Simulation summary

* rhombohedral Na4Ho3TmSe8 in R-3m: r2SCAN+rVV10 nearest neighbours (Tm–Se) 2.83 Å, nearest neighbours (Ho–Se) 2.84 Å, nearest neighbours (Na–Se) 2.99 Å
* triclinic Li3Cu2W4O16 in P1: r²SCAN nearest neighbours (W–O) 1.75 Å, nearest neighbours (Cu–O) 1.82 Å, nearest neighbours (Li–O) 1.95 Å
* CaLa2Mg2 in Cmcm: r²SCAN nearest neighbours (Ca–Mg) 3.42 Å, nearest neighbours (La–Mg) 3.42 Å
* tetragonal LaAu2InSi in P4/nmm: r²SCAN nearest neighbours (Au–Si) 2.41 Å, nearest neighbours (Au–In) 2.82 Å, nearest neighbours (La–Si) 3.33 Å
* rhombohedral LaPdCuGa in R3m: r²SCAN nearest neighbours (Cu–Ga) 2.53 Å, nearest neighbours (Pd–Ga) 2.59 Å, nearest neighbours (La–Cu) 2.98 Å
* tetragonal Ba2In4GaGe3 in P-4m2: r²SCAN nearest neighbours (In–Ge) 2.73 Å, nearest neighbours (In–Ga) 2.83 Å, nearest neighbours (Ba–Ga) 3.57 Å
* cubic ScRuRhGa in F-43m: r²SCAN nearest neighbours (Ru–Ga) 2.68 Å, nearest neighbours (Sc–Rh) 2.68 Å, nearest neighbours (Sc–Ru) 2.68 Å
* monoclinic Ti5MnRh6 in P2/m: r²SCAN nearest neighbours (Ti–Rh) 2.62 Å, nearest neighbours (Mn–Rh) 2.69 Å
* orthorhombic Li5(PO4)F2 in Amm2: r²SCAN nearest neighbours (P–O) 1.55 Å, nearest neighbours (Li–F) 1.85 Å
* monoclinic K2NbI8 in C2/m: r2SCAN+rVV10 nearest neighbours (Nb–I) 2.76 Å, nearest neighbours (I–I) 3.17 Å, nearest neighbours (K–I) 3.39 Å
* tetragonal Ta3Ru2 in P4/mmm: r²SCAN nearest neighbours (Ta–Ru) 2.73 Å, nearest neighbours (Ta–Ta) 2.80 Å
* rhombohedral Mg3Hg in R32: r²SCAN nearest neighbours (Mg–Hg) 2.79 Å, nearest neighbours (Mg–Mg) 2.95 Å
* hexagonal Zr2Sb in P-62m: r²SCAN nearest neighbours (Zr–Sb) 2.82 Å
* Zr2SbSe2 in R-3m: r2SCAN+rVV10 nearest neighbours (Zr–Se) 2.70 Å, nearest neighbours (Zr–Sb) 2.91 Å
* orthorhombic Zr3Rh2PdIn2Al in Amm2: r²SCAN nearest neighbours (Pd–Al) 2.51 Å, nearest neighbours (Rh–Al) 2.67 Å, nearest neighbours (Pd–In) 2.72 Å, nearest neighbours (Zr–Rh) 2.72 Å
* CaAlGe2 in P-3m1: r²SCAN nearest neighbours (Al–Ge) 2.51 Å, nearest neighbours (Ge–Ge) 2.59 Å, nearest neighbours (Ca–Ge) 3.03 Å
* tetragonal TiRh3Ga2 in P4/mmm: r²SCAN nearest neighbours (Rh–Ga) 2.59 Å, nearest neighbours (Ti–Rh) 2.70 Å
* Sc2RhZn in P4/mmm: r²SCAN nearest neighbours (Sc–Rh) 2.79 Å, nearest neighbours (Sc–Zn) 2.88 Å
* monoclinic NiRhS4 in P21/c: r²SCAN nearest neighbours (S–S) 2.09 Å, nearest neighbours (Ni–S) 2.39 Å, nearest neighbours (Rh–S) 2.39 Å
* triclinic C6H8GdNO9S in P-1: r2SCAN+rVV10 nearest neighbours (H–O) 0.98 Å, nearest neighbours (N–H) 1.03 Å, nearest neighbours (H–C) 1.08 Å, nearest neighbours (C–O) 1.26 Å, nearest neighbours (C–C) 1.37 Å, nearest neighbours (O–S) 1.47 Å
* LiIn4Cl5 in I4/m: r2SCAN+rVV10 nearest neighbours (Li–Cl) 2.48 Å, nearest neighbours (In–Cl) 2.85 Å
* antiperovskite Fe3SnC: r²SCAN nearest neighbours (Fe–C) 1.96 Å, nearest neighbours (Fe–Sn) 2.78 Å
* hexagonal ZnMn4N3 in P63/mmc: r²SCAN nearest neighbours (Mn–N) 2.04 Å, nearest neighbours (Zn–Mn) 2.72 Å
* monoclinic YPdZn in C2/m: r²SCAN nearest neighbours (Pd–Zn) 2.56 Å, nearest neighbours (Y–Pd) 2.86 Å
* orthorhombic KNaTiS3 in Cmcm: r2SCAN+rVV10 nearest neighbours (Ti–S) 2.21 Å, nearest neighbours (Na–S) 2.66 Å, nearest neighbours (K–S) 3.31 Å
* monoclinic Cs3CuCd2F9 in C2/m: r²SCAN nearest neighbours (Cu–F) 1.91 Å, nearest neighbours (Cd–F) 2.23 Å, nearest neighbours (Cs–F) 3.05 Å
* monoclinic Cu2Br3 in Cc: r2SCAN+rVV10 nearest neighbours (Cu–Br) 2.34 Å
* monoclinic K3ErBi2Te6 in C2/m: r2SCAN+rVV10 nearest neighbours (Er–Te) 3.08 Å, nearest neighbours (Bi–Te) 3.14 Å, nearest neighbours (K–Te) 3.48 Å
* Hf3MoMn8 in P1: r²SCAN nearest neighbours (Mn–Mn) 2.48 Å, nearest neighbours (Mo–Mn) 2.85 Å, nearest neighbours (Hf–Mn) 2.86 Å
* triclinic C16H26N2S2 in P-1: r2SCAN+rVV10 nearest neighbours (C–H) 1.09 Å, nearest neighbours (C–C) 1.37 Å, nearest neighbours (C–N) 1.42 Å, nearest neighbours (C–S) 1.73 Å
* orthorhombic Ba2Ga3Al5 in Ibam: r²SCAN nearest neighbours (Ga–Al) 2.66 Å, nearest neighbours (Ba–Ga) 3.43 Å
* hexagonal HgVSe2 in P63/mmc: r2SCAN+rVV10 nearest neighbours (V–Se) 2.49 Å, nearest neighbours (Hg–Hg) 3.32 Å